First-principles data

Within r2SCAN meta-GGA, Ti5NbZn2 (I4/mmm, No. 139) is found to have a Zn NQCC (absolute value) of 10.9 MHz and a position of the highest-frequency peak in the zinc NQR spectrum of 3.28 MHz.